With DFT-HSE06, we obtain for the Cl_O-Si_Zr complex in monoclinic ZrO₂ (energetically preferred configuration in each charge state) (remark: not checked against measurements) a (+1/-1) thermodynamic transition level above the valence band edge of 4.93 eV, a ∂(ε(+1/-1) − E_VBM)/∂P of 2 meV/GPa and a ∂(E_CBM − ε(+1/-1))/∂P of -6 meV/GPa.
Calculations on a H_Te center in CdTe with r2SCAN+rVV10 with HSE06 band edges (remark: spin-orbit coupling matters here, and is left out; this method missed its lab check) yield a (+1/-1) thermodynamic transition level above the valence band edge of 1.21 eV and a (+1/-1) thermodynamic transition level below the conduction band edge of 0.36 eV.
With DD-RSH-CAM, we obtain for a Mnᵢ center in luzonite Ga₃AlAs₄ (No. 215) (atomically ordered alloy) (remark: a lower state may be missing; a less sure level; may be too deep; less sure for a partly filled d or f shell; this method missed its lab check) a (+2/+1) thermodynamic transition level above the valence band edge of 1.52 eV, a (+2/+1) thermodynamic transition level below the conduction band edge of 0.37 eV, a (+1/0) thermodynamic transition level above the valence band edge of 1.76 eV and a donor ionization energy (+1/0) of 0.14 eV.
Calculations on a Ge_Te center in Bi₃SbTe₆ (No. 166) (at the 6c lattice site of an ordered alloy, surrounded by 3 bismuth atoms averaging 3.07 Å from the site) with DD-RSH-CAM (remark: a charge may not be stable; spin-orbit coupling matters here, and is left out; this method missed its lab check) yield a (+4/-2) thermodynamic transition level above the valence band edge of 0.09 eV and a (+4/-2) thermodynamic transition level below the conduction band edge of 0.47 eV.
With HISS, we obtain for interstitial O in hexagonal La2O3 (P-3m1) (net spin 0 μB at charge 0 and 1 μB at charge -1, in a metastable form at charge -1) (remark: one charge is never the lowest (negative U); the host itself traps this carrier about as well; this method missed its lab check) an acceptor ionization energy (0/-1) of 5.63 eV and a (0/-1) thermodynamic transition level below the conduction band edge of 0.26 eV.
Calculations on an isolated Ti adatom on 2% biaxially compressed free-standing monolayer 2H-WSe₂ with r2SCAN+rVV10 (remark: such values missed their lab check) yield a (+2/+1) thermodynamic transition level above the valence band edge of -0.28 eV, a (+2/+1) thermodynamic transition level below the conduction band edge of 2.05 eV and an ε(+2/+1) − E_vac of -5.55 eV.
With DFT-r2SCAN, we obtain for the P_Si-V_N complex in beta-Si₃N₄ (N site, CN = 3 (Si), d_avg = 1.74 Å, M = 1 μB (q = +1), 0 μB (q = 0)) (remark: one charge is never the lowest (negative U); this method missed its lab check) a (+1/0) thermodynamic transition level above the valence band edge of 1.01 eV and a donor ionization energy (+1/0) of 3.98 eV.
Calculations on an Ag_Mg center in MgZnSe₂ (No. 115) (atomically ordered alloy) with r2SCAN+rVV10 with HSE06 band edges + a polaron self-interaction correction (remark: less sure for a partly filled d or f shell; may be too deep; the host's gap may be too narrow; this method missed its lab check) yield an acceptor ionization energy (0/-1) of 1.14 eV and a (0/-1) thermodynamic transition level below the conduction band edge of 1.81 eV.
With r2SCAN with HSE06 band edges, we obtain for Ta on Si's site in Si2CN4 (Aea2) (remark: spin-orbit coupling matters here, and is left out; less sure for a partly filled d or f shell; the carriers may be the host's own; a charge may not be stable; the host's gap may be too narrow; this method missed its lab check) a (-1/-2) thermodynamic transition level above the valence band edge of 4.70 eV and a (-1/-2) thermodynamic transition level below the conduction band edge of 1.08 eV.
With HSEsol, we obtain for a Tc atom occupying a Zn lattice site in wurtzite ZnO (P6_3mc) (lowest formation energy configuration for each q) (remark: the spin is unsure; not checked against measurements) a (+3/+2) thermodynamic transition level above the valence band edge of 1.17 eV, a ∂(ε(+3/+2) − E_VBM)/∂P of -37 meV/GPa and a ∂(E_CBM − ε(+3/+2))/∂P of 51 meV/GPa.
With r2SCAN with HSE06 band edges, we obtain for Re on Al's site in GaAl7N8 (Cm) (an ordered alloy, on the 4b site with 4 N neighbours at a mean 1.89 Å) (remark: spin-orbit coupling matters here, and is left out; less sure for a partly filled d or f shell; an unsure finite-size correction; the host's gap may be too narrow) a (+3/+2) thermodynamic transition level above the valence band edge of 0.71 eV and a (+3/+2) thermodynamic transition level below the conduction band edge of 4.52 eV.
Calculations on a Pdᵢ center in orthorhombic Sb₂Se₃ (No. 62) with G₀W₀@r2SCAN + r2SCAN+rVV10 relaxation energies (remark: a lower state may be missing; less sure for a partly filled d or f shell; not converged with the cell's size; not checked against measurements) yield a (+2/0) thermodynamic transition level above the valence band edge of 0.56 eV.
With r2SCAN with HSE06 band edges, we obtain for a Sr_Te center in alpha-TeO₂ (No. 92) (remark: a charge may not be stable; the host's gap may be too narrow; the carriers probably lie mostly on the host's atoms) a (0/-2) thermodynamic transition level above the valence band edge of 1.30 eV and a (0/-2) thermodynamic transition level below the conduction band edge of 2.86 eV.
With HISS, we obtain for a Mn_Al center in α-Al₂O₃ (No. 167) (M_tot = 3 μ_B at q = +1, M_tot = 4 μ_B at q = 0) (remark: this method missed its lab check) a (+1/0) thermodynamic transition level above the valence band edge of 2.87 eV and a donor ionization energy (+1/0) of 6.58 eV.
Calculations on a Ruᵢ center in rhombohedral BaTiO₃ (No. 160) with r2SCAN with HSE06 band edges (remark: a lower state may be missing; less sure for a partly filled d or f shell; a charge may not be stable; the host's gap is unsure) yield a (+3/+2) thermodynamic transition level above the valence band edge of 2.19 eV, a (+3/+2) thermodynamic transition level below the conduction band edge of 1.77 eV, a (+2/+1) thermodynamic transition level above the valence band edge of 2.21 eV and a (+2/+1) thermodynamic transition level below the conduction band edge of 1.75 eV.
Calculations on a Rh_B center in cubic BAs (No. 216) with r2SCAN with HSE06 band edges (remark: less sure for a partly filled d or f shell; may be too deep) yield an acceptor ionization energy (0/-1) of 1.52 eV and a (0/-1) thermodynamic transition level below the conduction band edge of 0.30 eV.